Computed values

* Ba₄Li₈SnBiAs₆ (I4̄2m, tetragonal): GAM density of states within about 0.4 eV of the Fermi level 0.438 states/eV per atom
* Sc₃Y₂Ga₂N₇ (R3m, rhombohedral), at a pressure of 3 GPa: HSE06 hybrid DFT calculated band gap 1.35 eV
* PbZn₄Se₅ (I4/mmm, tetragonal): r2SCAN meta-GGA lattice constant a 3.968 Å, lattice constant c 26.94 Å, density 6.761 g/cm³, mean distance to the nearest neighbour 2.598 Å
* Ca₄O₂TeSe (Amm2, orthorhombic): MACE-MPA-0 (machine-learned potential) shear modulus (Hill average) 13.63 GPa, Young's modulus (Hill average) 37.49 GPa, Poisson's ratio (Hill average) 0.375, longitudinal speed of sound in a polycrystal 4.353 km/s, transverse speed of sound in a polycrystal 1.946 km/s, elastic Debye temperature 229.8 K
* Tl2MnSiSe4 (I-42m): DFT (PBEsol) transverse speed of sound in a polycrystal 1.409 km/s, elastic Debye temperature 160.4 K
* MgMn₂GeO₆ (R3, rhombohedral): r2SCAN meta-GGA volume 9.9 Å³/atom
* CdHgZn2Te4 (Pm), +2.4% biaxial strain in the (001) plane: DFT (PBEsol) (remark: doubtful: the gap is so narrow that the bands may be crossed or inverted) calculated smallest direct gap 0.123 eV
* C₃₁H₁₆Br₂N₉ (P1̄, triclinic), at a pressure of 1.5 GPa: HSE06+D3(BJ) (remark: doubtful: the cell isn't fully relaxed) calculated smallest direct gap 0.143 eV